Computed values

Si-Si bond cleavage in Si(SiH3)(OH)2-SiH3 (a cluster model of silicon) by HF2⁻ in aqueous solution, 4 further explicit waters, etchant at 1 mol/L, associative path
functional: ωB97M-V/C-PCM//B3LYP-D4
remark: this method missed its lab check
activation free energy at 25 °C (largest rise from the reactants or any earlier minimum): 42.7 kJ mol⁻¹
log10 of the per-bond transition state theory rate in s⁻¹ at 25 °C in 1 M etchant: 5.3

layered hexagonal (held flat) Zn0.67Mg0.33O with Ga on 4.17% of the cation sites and compensating vacancies on 2.08% of the cation sites, stress-free, one quasi-random Zn29Mg16Ga2O48 cell
functional: HSE06 on r2SCAN+rVV10 geometries
remark: not checked against measurements
valence-band-edge shift from the wurtzite phase, referenced to the anions: -0.23 eV
conduction band minimum relative to that of the wurtzite phase, anion-aligned: 0.10 eV

homogeneous gas-phase protolytic reaction between SiCl(CH3)3 and CH3SH producing SiCl(CH3)2(SCH3) and CH4
functional: ωB97X-D3(BJ)
interatomic distance R(Si-S) of the newly created bond in the first product: 2.11 Å
Mayer's bond order for the new silicon-sulfur bond in the first-listed product: 1.17
first product's Hirshfeld charge on silicon: 0.34 e
H-C bond length in the second product (bond formed by the reaction): 1.10 Å
H–C Mayer bond order in the second product (new bond): 1.00

monoclinic hafnium oxide, complex formed by sulfur incorporated on the oxygen sublattice and barium incorporated on the hafnium sublattice (SO–BaHf), charge -1, spin 1/2, on the O site with 3 Hf at a mean 2.08 Å, about C1 symmetry, nucleus: O with 4 Hf at 2.14 to 2.29 Å, 2.89 Å from the atom with the most spin
functional: DD-PBE0 on HSE06 geometries
remark: this charge is never the stable one
isotropic hyperfine interaction with the oxygen-17 nucleus: -5.80 MHz
¹⁷O anisotropic hfi parameter (A∥ − a)/2: -2.05 MHz
¹⁷O quadrupolar coupling constant CQ: -1.11 MHz
net spin within the atom's Voronoi cell: 0.012 electrons

monoclinic zirconia (space group P2_1/c, #14), tungsten incorporated on the zirconium sublattice (WZr), charge -1, spin 3/2, about C1 symmetry, nucleus: W with 6 O at 2.03 to 2.23 Å, part of the defect and with the most spin
functional: DD-PBE0 on HSE06 geometries
remark: transition-metal guests' couplings missed their lab check; the orbital term is left out, and may be large; the isotropic part lacks core polarization
anisotropic ¹⁸³W hyperfine coupling constant b (A∥ = a + 2b): 1.68 MHz

non-crystalline In-Zn oxide of metal composition In:Zn = 5:1, 11 O atoms (those within 4 Å of the defect) at an O vacancy (charge +2; the missing O was bonded to 3 In and 1 Zn; nearest metals In at 2.2 Å, In at 2.3 Å, Zn at 2.7 Å, In at 2.7 Å and In at 3.4 Å)
functional: r2SCAN
remark: not checked against measurements; a learned potential made the glass; without the cell's charged background, about 0.2 eV higher per unit of positive charge
mean initial-state ΔEB(O 1s) relative to the same atoms with no defect: 0.09 eV

a Si dangling bond (backed by two O and one Si) near the interface of SiO2 on Si(001) (model 2), 0.9 Å into the amorphous SiO2 from interface 1, total charge 0, reaction: Si-F → bare Si + F in a nearby bond
functional: HISS
remark: one path at one site in one model; the end is hardly a minimum; not checked against measurements
reaction energy: 3.28 eV

non-crystalline In-Ga oxide of metal composition In:Ga = 3:1, In atom (bonded to 7 O; to 6 O without the defect; 3.79 Å from the defect) at an O vacancy holding one H (charge -1; as H on metal; the missing O was bonded to 2 In and 2 Ga; nearest metals Ga at 1.8 Å, In at 2.3 Å, In at 2.6 Å, Ga at 3.4 Å and Ga at 3.5 Å)
functional: r2SCAN
remark: not checked against measurements; a learned potential made the glass; the structure isn't a minimum in HSE06; it may ionize in a larger cell; metals trap two of the electrons, and in HSE06 such forms are almost never as stable as charge +1; includes a lasting rearrangement of the glass; without the cell's charged background, about 0.2 eV higher per unit of positive charge; with the core hole its sign may differ
In 1s binding energy shift without final-state effects, relative to the In average in the defect-free film: 0.07 eV
initial-state In 1s core-level shift (CLS) from the same atom's binding energy in the pristine structure: 0.01 eV

cyclo[C(CH3)(NCH3)N(CH3)SiH]* + * → cyclo[C(CH3)(NCH3)N(CH3)Si]* + H* over Co(0001)
functional: r2SCAN+rVV10//rev-vdW-DF2
remark: the same calculation in rev-vdW-DF2 missed its lab check; no saddle was found on the path; the top lies below the separated reactants or products
maximum energy along the proposed reaction path, relative to the adsorbed reactant: -0.01 eV

CH3O adsorbed on the MeCp-precovered Rh(211) surface (1.7 MeCp/nm²), 1.78 nm² cell
functional: rev-vdW-DF2
remark: this method missed its lab check on clean surfaces; the layer has a lower arrangement that the search missed
formation energy referenced to gas-phase CH4, H2O and H2: 0.49 eV

orthorhombic dinickel silicide (space group Pnma, #62), one extra Na atom, having taken the site of one Ni, which it pushed off
functional: r2SCAN
net Bader charge of sodium: 0.76 e
local magnetic moment on Na: 0 μB
defect relaxation volume: 26.3 Å3
minimum Na-Si distance: 2.55 Å
minimum Na-Ni distance: 2.63 Å

2H-molybdenum diselenide, interstitial iron (Fe_i)
functional: r2SCAN+rVV10 with HSE06 band edges
remark: a lower state may be missing; a charge may not be stable
highest stable charge state: 2 e

alpha-Al2O3 (space group R-3c), N on O's site, net spin 1 μB at charge +4 and 0 μB at charge +3
functional: DD-r2SCAN
remark: it has rearranged away from the named sites; the same atoms are lower as another defect; an unsure charge correction; such values missed their lab check
photoluminescence linewidth at 0 K for recombination of a conduction-band electron with the defect in charge state +4: 0.87 eV

one adsorbed In atom on the bare (10-10) surface of GaN
functional: HSE06+D3(BJ)//r2SCAN+rVV10
remark: the same calculation in r2SCAN+rVV10 missed its lab check on metal adatoms; D3's coefficients switch near this geometry
E_ads (vs. isolated atom, negative = bound): -2.293 eV

Mg_1 on Fe(100)
functional: RPBE
adatom–Fe bond length (shortest) at the most stable site: 2.75 Å
adatom z coordinate at its ground-state site, with the clean surface's topmost atom at z = 0: 1.75 Å
atoms-in-molecules (AIM) charge at the lowest-energy site: 0.94 e
magnitude of the Hirshfeld atomic spin population N↑ − N↓ of the adatom at the minimum-energy site: 0.14 μB

amorphous SiO2 with 4.1 OH per nm², band of the bend of CH bonded to two C and Hf (the 2nd highest in wavenumber of 6 such; one mode per cell) at the reacting site after the step O-H* + (O)2Hf(C5H5)(NMe2)* → (O)3Hf(C5H5)* + HNMe2 (earlier: HfCp(NMe2)3 binds at O-H and loses NMe2 as HNMe2, then the grafted group loses NMe2 as HNMe2 to another O-H), 1.5 nm² cell
functional: rev-vdW-DF2
remark: such values missed their lab check in r2SCAN+rVV10; one small patch, and a learned potential made the glass; the product may have lower forms
vibrational frequency in the harmonic approximation: 1243 cm⁻¹